{"compound": "Al4TeSeS2Br4", "space_group": "P1, triclinic", "method": "MACE-MPA-0+D3(BJ) (machine-learned potential)", "arithmetic mean of the Voigt and Reuss shear moduli [GPa]": 8.46, "VRH-averaged elastic modulus E [GPa]": 21.36, "highest Gamma-point phonon wavenumber of the calculated cell [cm⁻¹]": 471.6, "E_mix (ref. Al2SeSBr2 and Al2TeSBr2, both P-1) [meV atom⁻¹]": 5.425, "Hill-averaged Poisson ratio": 0.262}
{"compound": "TiAgGa2", "space_group": "P4/mmm, tetragonal", "method": "DFT-HSE06", "bulk modulus [GPa]": 115}
{"compound": "Rb2NaZnF6", "space_group": "Fm-3m, cubic", "method": "DFT-HSE06", "average volume per atom [Å³/atom]": 15}
{"compound": "YTi2InC", "space_group": "P4/mmm", "method": "DFT (LDA)", "average volume per atom [Å³/atom]": 17}
{"compound": "stannite Ag2CdSnSe4", "method": "DFT-PBEsol", "bulk modulus [GPa]": 54}
{"compound": "TaIr", "space_group": "Pnma, orthorhombic", "method": "DFT-PBEsol", "electron-phonon resistivity at 300 K [μΩ-cm]": 51}
{"compound": "Ta3Cu2", "space_group": "I4/mmm, tetragonal", "system": "at 4 GPa", "method": "HSEsol", "calculated bandgap [eV]": 0.0}
{"compound": "Au5Al", "space_group": "Cmmm, orthorhombic", "method": "EAM (force field)", "bulk modulus [GPa]": 144}
{"compound": "Cs2NaCaF6", "space_group": "Fm-3m, cubic", "system": "at 6 GPa", "method": "DFT-HSE06", "lowest optical phonon frequency at Γ (imaginary shown as negative) [cm⁻¹]": 36.21}
{"compound": "In2Al2As3P", "space_group": "R3m, rhombohedral", "method": "r2SCANh", "calculated bandgap [eV]": 1.7}
{"compound": "Cs5AgCl4", "space_group": "I4/mmm, tetragonal", "system": "-1.6% uniaxial strain along [001]", "method": "DFT-HSE06", "calculated lowest direct bandgap [eV]": 1.898, "total energy per atom referenced to zero strain [meV atom⁻¹]": 0.886, "uniaxial stress (tension positive) [GPa]": -0.398}
{"compound": "ScGaAl2N4", "space_group": "Pm", "system": "-0.5% biaxial strain in the (100) plane", "method": "HSE06+BSE", "refractive index n at 589 nm with electron-hole interaction": 2.428}
{"compound": "Zr2WV3", "space_group": "R-3m, rhombohedral", "system": "on the lattice of Zr2WMo3", "method": "vdW-DF2", "DOS near EF (about ±0.2 eV) [states/eV per atom]": 2.177}
{"compound": "Ca2ZnO3", "space_group": "P-3m1, trigonal", "method": "rigid-ion Morse (force field)", "arithmetic mean of the Voigt and Reuss shear moduli [GPa]": 54.50, "VRH-averaged elastic modulus E [GPa]": 143.7, "elastic stiffness constant C11 [GPa]": 178.7, "elastic stiffness constant C12 [GPa]": 112.0, "elastic stiffness constant C13 [GPa]": 92.95, "elastic stiffness constant C33 [GPa]": 232.8}
{"compound": "VIr", "space_group": "Pmma", "system": "on the lattice of CrIr", "method": "DFT-r2SCAN", "lowest optical phonon frequency at Γ (imaginary shown as negative) [cm⁻¹]": 86.78}
{"compound": "Hf2Ta3NbN6", "space_group": "P-6m2, hexagonal", "method": "OFR2", "remark": "doubtful: it includes the strain energy of another functional's geometry", "formation energy per atom [eV atom⁻¹]": -1.5}